When Ti3ZnN2 [P63/mmc] is calculated with r2SCAN, the density of electronic states g(E) within roughly 0.4 eV on either side of the Fermi level is 0.488 states/eV per atom.
We ran r2SCAN on NiFe3O6 [Cmmm] (-1.5% uniaxial strain along [001]) and found that its magnetic moment per atom is 0.52 Bohr magnetons per atom.
When Al2TaC2 [C2/c] is calculated with RPA@r²SCAN, the ΔEf is -0.03 eV per atom.
When K2SnBr6 [Fm-3m] (on the lattice of K2SnCl6) is calculated with WC, the calculated lowest direct bandgap is 0.702 eV.